Computed values

Ti4GeSiC2 (P-6m2) by r2SCAN meta-GGA => EFG Vzz (C) 0.17 ×10²¹ V/m², asymmetry parameter of the electric field gradient at C 0.00
ZnGa3Sn (P2_1/m) by r2SCAN meta-GGA => interband ε2 at 3 eV 12, interband ε2 at 5 eV 3.1
Ba2RhCu2 (R-3m) by r²SCAN+rVV10 => hyperbolic bandwidth 0.00 eV, mean imaginary part of the interband dielectric function from 800 to 2500 nm 28
WRhIr4 (Cmmm) by r2SCAN meta-GGA => hyperbolic bandwidth 0.00 eV, mean imaginary part of the interband dielectric function from 800 to 2500 nm 72